Compound  Symmetry  System  Theory  low-frequency dielectric constant  measured
rhombohedral GaAl2InO6  R3  under biaxial strain of +3% in the (0001) plane  DFT (r2SCAN)  14.4  -
Sr2HfSnO6  P4/mbm  -  DFT (PBE)  26.5  -
orthorhombic AlGa5P6  C222  under biaxial strain of -1.2% in the (001) plane  DFT (PBEsol)  12.1  -
aluminium antimonide (AlSb)  -  uniaxially strained by -2.4% along [110]  DFT (r2SCAN)  11.5  unstrained AlSb (F-43m): static permittivity = 11 (300 K)